| crystal | symmetry | system | functional | remark | result |
|---|---|---|---|---|---|
| AlIr | Pm-3m | Zn diffusion via vacancies, on the Ir sublattice, in a pair with one Ir vacancy | r²SCAN | - | net Bader charge of the Zn atom in the transition state -0.45 e; Zn magnetic moment at the saddle point 0 μ_B; defect relaxation volume in the saddle-point configuration 3.1 Å3; shortest Zn–Al separation in the transition-state geometry 2.39 Å; shortest Zn–Ir separation in the transition-state geometry 2.69 Å |
| ZnO(0001) (wurtzite, hydroxylated, 5.6 bridging OH/nm²) | - | surface Zn atom (bonded to 3 O, and to O of the adsorbate; 1.4 Å below the adsorbate-free surface's top heavy atom) beside the adsorbed product of the step O-SnMe(NMe2)2* + H2O → O-SnMe(NMe2)(OH)* + HNMe2 (earlier: SnMe(NMe2)3 binds at O-H and loses NMe2 as HNMe2), at a coverage of 0.92/nm² | r²SCAN on r²SCAN+rVV10 geometries | the slab has an unscreened polarization field; the product may have lower forms | ground-state Bader charge of Zn 1.27 e; Zn Bader charge (core-hole state, incl. hole charge) 1.86 e |
| single interstitial Zn atom in a-Ru70Ta30 | - | largest interstitial voids as initial sites, relaxed, arithmetic mean over sites | r²SCAN | a learned potential made the glass | Bader charge of Zn at the transition state of the easiest hop 0.05 e; QTAIM atomic volume of Zn at the saddle point of the hop with the smallest migration barrier 12.0 Å3; magnetic moment of Zn at the saddle point of the lowest-barrier hop 0 μ_B; distance from Zn to its nearest atom at the easiest hop's saddle 2.43 Å |
| TiN(111), with a full layer of NH in the places of the next N | - | Zn atom (in C2H5Zn; bonded to C, and to 3 N of the surface) of the adsorbed product of the step N-H* + ZnEt2 → N-ZnEt* + C2H6, coverage 1.08 per nm² | r²SCAN on r²SCAN+rVV10 geometries | an idealized termination; the product may have lower forms | ground-state Bader charge of Zn 0.96 e |
| TiSi2 | Cmcm | Zn migration by the vacancy mechanism, on Si's site, paired with a vacancy of Si, axes a < c < b | r²SCAN | - | net Bader charge of the Zn atom in the transition state -0.11 e; Zn magnetic moment at the saddle point 0 μ_B; defect relaxation volume in the saddle-point configuration -3.5 Å3; shortest Zn–Si separation in the transition-state geometry 2.47 Å; shortest Zn–Ti separation in the transition-state geometry 2.71 Å |
| single interstitial Zn atom in a-Pd80Si20 | - | largest interstitial voids as initial sites, relaxed, arithmetic mean over sites | r²SCAN | a learned potential made the glass | net Bader charge on Zn in the relaxed resting position 0.53 e; Bader volume of Zn at its equilibrium site 10.7 Å3; magnetic moment of Zn at its equilibrium site 0 μ_B; dNN of Zn at its relaxed site 2.42 Å |
| single interstitial Zn atom in a-SrTiO3 | - | total charge +2, sample mean over the set of cells | r²SCAN | a learned potential made the glass | Q_Bader(Zn) at the saddle point of the migration path 1.28 e; net spin moment at the migration saddle point 0.0 μ_B; nearest-neighbor distance of Zn at the transition state of migration 1.88 Å; transition-state strain energy of the glass matrix for migration 4.00 eV |
| α-Al2O3 | R-3c | C atom occupying an O lattice site next to a Zn atom occupying an Al lattice site, charge +1, atom: Zn with 5 O at 1.86 to 2.32 Å and 1 C at 2.01 Å, part of the defect | r²SCAN | - | ground-state Bader charge of Zn 1.26 e |
| zinc interstitial in amorphous SiOCN with 11% hydrogen | - | net charge +1, mean of per-cell minimum-energy sites | r²SCAN | the glass is a bond-switching model | QB(Zn) 0.79 e; total magnetisation 1 μ_B |
| TiB2 | P6/mmm | Zn diffusion via vacancies, on the Ti sublattice, in a pair with one Ti vacancy | r²SCAN | - | Bader charge of Zn in the lowest-energy configuration 0.91 e; magnetic moment of the zinc atom in the minimum-energy configuration 0 μ_B; relaxation volume Ω_rel of the lowest-energy state -0.5 Å3; closest Zn-B contact in the lowest-energy structure 2.33 Å; closest Zn-Ti contact in the lowest-energy structure 3.01 Å |